Calculated properties

DFT (LDA) gives Ni2CuIn (space group Fm-3m) (remark: doubtful: it includes the strain energy of another functional's geometry) a formation energy per atom of -0.06 eV atom⁻¹.

SevenNet-l3i5+D3(BJ) (machine-learned potential) predicts that Na₃SbTe₄ (space group I4̄3m) has a formation energy per atom of -0.56 eV atom⁻¹.

PET-OMAD-S (machine-learned potential) predicts that PbRb₂Br₂I₂ (space group I4/mmm) has a formation energy per atom of -1.36 eV atom⁻¹.

PET-MAD-S 1.6 (machine-learned potential) predicts that Sn₃Zn₃Se₂Te₄ (space group C2/m) (remark: doubtful: it relaxed to a cell whose proportions differ from the given one's by over 8%) has a formation energy per atom of -0.33 eV atom⁻¹.

DFT-r2SCAN gives V₂ZrC (space group Cmcm) a formation energy per atom of -0.39 eV atom⁻¹.

DFT (LDA) gives AlB₄N₃As₂ (space group R3m) (remark: doubtful: it includes the strain energy of another functional's geometry) a formation energy per atom of -0.37 eV atom⁻¹.

DFT (LDA) gives Co2Ag3Al3 (space group P4/mmm) (remark: doubtful: it includes the strain energy of another functional's geometry) a formation energy per atom of -0.12 eV atom⁻¹.

DFT-PBEsol gives Al₂In₂NP₃ (space group Pmm2) a formation energy per atom of -0.38 eV atom⁻¹.

DFT-HSE06 gives RuGe₂ (space group I4/mcm) a formation energy per atom of -0.21 eV atom⁻¹.

DFT-HSE06 gives CdPd₅Sb (space group P4/mmm) (remark: doubtful: it includes the strain energy of another functional's geometry) a formation energy per atom of -0.56 eV atom⁻¹.

DFT-r2SCAN predicts that Ag₃Mn (space group P4/nmm) has a formation energy per atom of 0.04 eV atom⁻¹.

MACE-MPA-0 (machine-learned potential) gives PdLaAs (space group I4₁md) a formation energy per atom of -1.23 eV atom⁻¹.

DFT-r2SCAN gives Ni₃Mo (space group R3̄m) a formation energy per atom of 0.19 eV atom⁻¹.

DFT-r2SCAN predicts that Cr₂Te (space group Cmcm) (remark: doubtful: it includes the strain energy of another functional's geometry) has a formation energy per atom of 0.26 eV atom⁻¹.

DFT (LDA) predicts that Zn₃Mg₃Se₂Te₄ (space group P3m1) (remark: doubtful: it includes the strain energy of another functional's geometry) has a formation energy per atom of -0.66 eV atom⁻¹.

AM05 predicts that Hf₂Cr₂C₃ (space group R3m) (remark: doubtful: it includes the strain energy of another functional's geometry) has a formation energy per atom of -0.40 eV atom⁻¹.

DFT-HSE06 predicts that RuTiZrBa₃O₉ (space group Amm2) (remark: doubtful: it includes the strain energy of another functional's geometry) has a formation energy per atom of -2.82 eV atom⁻¹.

DFT-r2SCAN predicts that Ga₃Pd₄La₂Si (space group P4̄m2) has a formation energy per atom of -0.88 eV atom⁻¹.

TM gives As₂STe₂ (space group R3̄m) (remark: doubtful: it includes the strain energy of another functional's geometry) a formation energy per atom of -0.07 eV atom⁻¹.

DFT-r2SCAN gives Ni₂Pd₂TiZr₂As₄ (space group Pm) a formation energy per atom of -0.87 eV atom⁻¹.

DFT-r2SCAN predicts that SnCoCuSe₄ (space group Imma) has a formation energy per atom of -0.36 eV atom⁻¹.

DFT-r2SCAN gives CdHg3Zn3S7 (space group R3m) a formation energy per atom of -0.58 eV atom⁻¹.

AM05 gives CdSc2Ni (space group P4/mmm) (remark: doubtful: it includes the strain energy of another functional's geometry) a formation energy per atom of -0.39 eV atom⁻¹.

DFT-r2SCAN predicts that GaAg₃Ca₂ (space group R3̄m) has a formation energy per atom of -0.32 eV atom⁻¹.

DFT-r2SCAN predicts that lead metatantalate (space group P3̄1m) has a formation energy per atom of -2.76 eV atom⁻¹.

MS-B86bl gives Al₇NiCo₂Ru₄ (space group C2/m) (remark: doubtful: it includes the strain energy of another functional's geometry) a formation energy per atom of -0.72 eV atom⁻¹.

rVV10 predicts that BaSbS2F (space group P21/c) has a formation energy per atom of -1.94 eV atom⁻¹.

optB88-vdW predicts that HgAuSc (space group P4/mmm) has a formation energy per atom of -0.68 eV atom⁻¹.

MACE-MPA-0 (machine-learned potential) gives Bi₂Ba₂O₅ (space group Ima2) a formation energy per atom of -1.98 eV atom⁻¹.

DFT-PBEsol predicts that ordered Zn₀.₂Cd₀.₈S₀.₈Se₀.₂ (space group P1) has a formation energy per atom of -0.65 eV atom⁻¹.

revTPSS gives spinel CdY₂S₄ a formation energy per atom of -1.73 eV atom⁻¹.

PET-OMat-S (machine-learned potential) predicts that ReTi₄Se₈ (space group C2/m) has a formation energy per atom of -0.94 eV atom⁻¹.